Simulation summary

With r2SCAN+rVV10, we obtain for tetragonal MoO2(100)/AlGaN2(100) [wurtzite (11-20)], lattice match 2 (remark: this method failed a lab check: work of separation) an interface separation energy of 2.05 J/m2.
With r2SCAN+rVV10, we obtain for Au(100)/CoF2(110) (remark: this method failed a lab check: work of separation) an interface separation energy of 0.660 J/m2.
With r2SCAN+rVV10, we obtain for Pd7Se2(001)/ZnO(11-20) (remark: this method failed a lab check: work of separation) an interface separation energy of 1.25 J/m2.
Calculations on P63/mmc Co(0001) on R-3m B(10-11) with r2SCAN+rVV10 (remark: this method failed a lab check: work of separation) yield an interface separation energy of 4.43 J/m2.
Calculations on Pca21 ZrO2(100) on P43212 ZnP2(001) with r2SCAN+rVV10 yield an interface separation energy of 0.886 J/m2, a shortest interatomic distance across the interface of 2.03 Å and a dipole-induced potential shift at the interface of 0.0557 eV.
Calculations on Pt(110)/BaCl2(001) with r2SCAN+rVV10 (remark: this method failed a lab check: work of separation) yield an interface separation energy of 0.954 J/m2.
With r2SCAN+rVV10, we obtain for AgBr(100)/CuScO2(11-20) an interface separation energy of 0.829 J/m2, a shortest interatomic distance across the interface of 2.52 Å and a dipole-induced potential shift at the interface of 0.877 eV.
Calculations on HfRu(100)/SnO2(110), lattice match 4 with r2SCAN+rVV10 (remark: this method failed a lab check: work of separation) yield an interface separation energy of 4.44 J/m2.
With r2SCAN+rVV10, we obtain for Cu(111)/ZrC(100), lattice match 2 an interface separation energy of 2.38 J/m2, a shortest interatomic distance across the interface of 2.05 Å and a contact potential difference Φ(Cu) − Φ(ZrC) of 0.791 eV.
Calculations on Ru(0001)/Ta2C(0001) with r2SCAN+rVV10 yield an interface separation energy of 6.15 J/m2, a shortest interatomic distance across the interface of 2.52 Å and a contact potential difference Φ(Ru) − Φ(Ta2C) of 0.105 eV.
Calculations on BaSe(100)/KNdTe2(10-14) with r2SCAN+rVV10 yield an interface separation energy of 0.797 J/m2, a shortest interatomic distance across the interface of 3.07 Å and a dipole-induced potential shift at the interface of -1.01 eV.
With r2SCAN+rVV10, we obtain for Pnma GdAlO3(100) on Cmc21 Si2N2O(110) an interface separation energy of 2.00 J/m2, a shortest interatomic distance across the interface of 1.65 Å and a dipole-induced potential shift at the interface of -1.03 eV.
Calculations on KF(100)/RbNdS2(0001), lattice match 2 with r2SCAN+rVV10 yield an interface separation energy of 0.196 J/m2, a shortest interatomic distance across the interface of 2.74 Å and a dipole-induced potential shift at the interface of 0.551 eV.
With r2SCAN+rVV10, we obtain for BaF2(111)/SnTe(111) an interface separation energy of 0.290 J/m2, a shortest interatomic distance across the interface of 2.84 Å and a dipole-induced potential shift at the interface of -0.591 eV.
Calculations on HfTe2(0001)/BeTe(111)B, lattice match 2 with r2SCAN+rVV10 (remark: this method failed a lab check: work of separation) yield an interface separation energy of 0.466 J/m2.
With r2SCAN+rVV10, we obtain for Au(111)/cubic CdSe(111)A, lattice match 4 (remark: this method failed a lab check: work of separation) an interface separation energy of 1.03 J/m2.